YNiZn in P-62m / r2SCAN / shear modulus μ 33 GPa / E-modulus 88 GPa
MgSb4Te7 in P-3m1 / r2SCAN+rVV10 / shear modulus μ 20 GPa / E-modulus 50 GPa